Computed values

At the r2SCAN-D4//ωB97X-D3(BJ) level, the gas-phase ion-pair formation e⁻ + SnMe3(CF3) → SnMe3⁺ + CF3⁻ + e⁻ (remark: not checked against measurements) shows a thermochemical threshold at 0 K of 7.68 eV.
At the r2SCAN ΔSCF level, an In atom (with a share of the trapped electrons; neighbours O at 2.09, 2.27, 2.28 and 2.39 Å; nearest metal Zn at 2.77 Å; 1.59 Å from the defect) at an O vacancy (charge 0; the missing O was bonded to 1 In, 1 Ga and 2 Zn; nearest metals In at 1.6 Å, Zn at 1.8 Å, Ga at 2.3 Å, Zn at 2.8 Å and Ga at 3.4 Å) in a-InGaZnO4 (cooling rate 270 K/ps) (remark: not checked against measurements; a learned potential made the glass) shows an In 3d core-level shift (CLS) from the mean In binding energy in the pristine film of -0.29 eV.
At the B2GP-PLYP-D3(BJ)//ωB97X-D3(BJ) level, gaseous TeHI (name: hydridoiodotellurium) (remark: not checked against measurements) shows an IE_v of 8.40 eV, an AIE of 8.43 eV and an adiabatic electron affinity E_ea of 1.92 eV.
According to transition-state theory on r2SCAN+rVV10, the reaction [C4H10O3P]* + Ru(tmm)(CO)3 → [C4H10O3P]Ru(tmm)(CO)2* + CO (Ru(tmm)(CO)3 = tricarbonyl(trimethylenemethane)ruthenium) at a full inhibitor layer of butylphosphonic acid (bound by BuPO3H2 + OH* → PC4H10O3* + H2O; 3.3 per nm²), less one molecule per cell, on a-HfO2 slab with 6.7 surface OH per nm² (1.19 nm² slab cell, gas phase at 10 Pa) (remark: not checked against measurements; an unconfirmed saddle; one patch of a glass that a learned potential made; with estimated vibrations) has an Arrhenius activation energy at 250 °C, relative to the adsorbed state of 1.86 eV, a lg(A/s⁻¹) for the forward reaction of the adsorbed reactant, T = 250 °C of 13.2, a decadic logarithm of the rate coefficient in s⁻¹ for reaction out of the adsorbed state at 250 °C of -4.8, a log10 of the reverse rate constant in s⁻¹ at 250 °C of 9.3 and a log10 of the reaction probability per impingement at T = 250 °C of -14.9.
At the HSE level, phosphorus in an interstitial position (P(i)) in tetragonal PTO (chemical potentials referenced to the elemental phases) (remark: a lower state may be missing; an unsure finite-size correction; not checked against measurements) shows a formation energy in the +5 charge state with the Fermi level at the valence band maximum of -6.24 eV.
At the r²SCAN level, an N(Si)2(Ga) dangling-bond defect near the interfaces of Si3N4 with the polar faces of GaN (1.4 Å into the amorphous Si3N4 from interface 1, the Ga face, (0001), of GaN against Si3N4, total charge 0, reaction: N• + H2 → N-H + H) (remark: one path at one site in one model; not checked against measurements) shows a forward activation energy of 0.56 eV, a reverse energy barrier of 0.38 eV and a total-energy change from initial to final state of 0.18 eV.
According to r2SCAN ΔSCF on r2SCAN+rVV10 geometries, an N atom (in C12H16HfN; bonded to 2 H and Hf; accepting 2 H bonds from O) of the adsorbed product of the step O-Hf(MeCp)2(OMe)* + NH3 → O-Hf(MeCp)2(NH2)* + MeOH (earlier: Hf(MeCp)2Me(OMe) binds at O-H and loses Me as CH4) on α-cristobalite SiO2(101) with 4.9 single silanols per nm² (coverage 0.61 per nm²) (remark: its lab check passed, but had no case like this; the product may have lower forms) has a BE(N 1s) relative to E_vac of the surface prior to adsorption (single-line experimental calibration) of 403.43 eV.
At the r²SCAN level, B bound to the Ti vacancy in hexagonal AlTi2C (space group P63/mmc, No. 194) (B adjacent to 3 C) shows a lowest of the three local vibrational mode energies of B (host atoms fixed) of 61 meV, a ħω_2 of B in the frozen host (ω_1 ≤ ω_2 ≤ ω_3) of 79 meV and a highest vibrational mode energy ħω of B (host atoms fixed) of 79 meV.
At the DLPNO-CCSD(T)/CBS//B3LYP-D4 plus ωB97M-V/SMD solvation with no outer waters level, [Ga(H2O)6]^3+ + C4H5NO4^2- = [Ga(C4H5NO4)(H2O)3]^+ + 3 H2O (aqueous) (ligand, in any protonation state: L-aspartate) (remark: the same calculation in ωB97M-V/SMD missed its lab check; the method's mean absolute error on like measurements is 9.5 log units) shows a log K for binding at 25 °C of 37.2.
At the DLPNO-CCSD(T)/CBS//B3LYP-D4 plus ωB97M-V/SMD solvation level, the reaction H2O + SiH(OH)(SiH3)(SnH3) → Si(OH)2(SiH3)(SnH3) + H2 in aqueous solution (undissociated solutes at 1 mol L⁻¹ in pure water, no explicit solvent molecules) (remark: checked against only a few measurements) shows a free-energy change ΔG from reactants to products at 25 °C of -71.7 kJ mol⁻¹.
According to optB88-vdW//rev-vdW-DF2, AlCl2F adsorbed on Al-terminated Al3Ti(110) (remark: the same calculation in rev-vdW-DF2 missed its lab check) has an E_ad (negative = bound) of -2.13 eV and a formation energy relative to Al(s), HCl(g), HF(g) and H2(g) of -5.68 eV.
According to r2SCAN-D4//ωB97X-D3(BJ), the reactant complex of the gas-phase abstraction Ru(cymene)(chd) + H → Ru(cyclo[C(CH(CH3)2)CHCHC(CH2)CHCH])(chd) + H2 (doublet; chd: 1,3-cyclohexadiene, cymene: p-cymene) (remark: not checked against measurements) has a ΔH(298 K) relative to separated reactants of -2.1 kJ mol⁻¹.